Simulation summary

At the HISS level, CsIrS2 (cesium iridium sulfide) (P6_3/mmc) shows a computed band gap Eg of 2.83 eV.
According to r2SCAN+SOC, MgLu2B6 (magnesium lutetium boride) (P6/mmm) (ordered P6/mmm structure with 67% unlike-atom pairs) has a density of states N(E) averaged over approximately EF ± 0.4 eV of 0.227 states/eV per atom.
At the OFR2 level, MgY2Ag intermetallic (P4mm) shows a computed band gap Eg of 0.00 eV.
According to r2SCAN meta-GGA, Hg3Zn3Se4Te2 (P3m1) (+1% biaxial strain in the (0001) plane) has a lattice parameter along the a axis of 4.324 angstrom, a lattice parameter c of 20.99 angstrom, a density of 6.690 g/cm3, a nearest-neighbor distance averaged over all atoms of 2.577 angstrom, a d_min(Te–first shell) of 2.646 angstrom and a maximum first-shell bond length around tellurium of 2.788 angstrom.
According to r2SCAN meta-GGA, Ti5In4Si (titanium indium silicide) (P4/mmm) has an E_f of -0.31 eV per atom.
At the HSE06 hybrid DFT level, NbMo2Pt2Si6 (niobium molybdenum platinum silicide) (Cm) shows a density of states N(E) averaged over approximately EF ± 0.4 eV of 0.355 states/eV per atom.
At the r2SCAN meta-GGA level, Re2GaC (P63/mmc) shows a cell volume per atom of 12.5 Å³ per atom.
According to DFT (PBEsol), La2NiCd4Ge2 (lanthanum nickel cadmium germanide) (I4/mmm) has a density of states N(E) averaged over approximately EF ± 0.2 eV of 0.492 states/eV per atom.